Calculated properties

Task: estimate the r2SCAN+rVV10 result for MgHo2 (Cmcm, orthorhombic).
Answer: incompressibility 45 GPa

Q: What does GGA-PBEsol give for Sc2SrO2 (I4/mmm, tetragonal) (wavelength: 1550, thickness: 10)?
A: The plasma energy (minimum over polarisation directions) is 2.10 eV, the ω_p,mid/ω_p,max (principal values) is 1, the optical reflectivity at a wavelength of 1550 nm is 74 %, the quasi-static Q_LSPR (−ε_1/ε_2) at 1550 nm is 1.88, the CIELAB lightness is 58 and the red–green coordinate a* is 3.

Task: estimate the r2SCAN, from the optical spectrum result for HfTiZnN (P63mc).
Answer: free-carrier plasma frequency ω_p 3.63 eV

Task: estimate the r²SCAN result for IrMn2 (Cmmm, orthorhombic).
Answer: volume 14 Å³ per atom